{"formula": "Sc2Ge2O5", "sg": "P-3m1", "xc": "vdW-DF-C09", "calculated band gap [eV]": 0.92}
{"formula": "As2Cd2Sr", "sg": "P-3m1, no. 164", "case": "-2.4% biaxial strain parallel to (0001)", "xc": "PET-MAD-S 1.6 (machine-learned potential)", "volume [Å³ per atom]": 25.0}
{"formula": "BGaP2", "sg": "R3m, no. 160", "xc": "MACE-MPA-0 (machine-learned potential)", "formation energy [eV per atom]": -0.12}
{"formula": "TaN", "sg": "P-62m", "xc": "PW91", "formation energy [eV per atom]": -1.45, "measured": "TaN (hexagonal): formation enthalpy = -251 kJ/mol (298 K)"}